Calculated properties

Compound & Symmetry & Case & Method & Remark & Formation energy [eV] \\
\hline
Mn₂ZrLiSe₆ & P3̄m1, #164 & neutral point defect Zrᵢ, 30-atom cell, from the pure elements & r²SCAN & doubtful: it includes the strain energy of another functional's geometry & -3.10 \\